Computed values

According to LDA, NiPtGeSi (#31) has a volume of 14 Å³ per atom.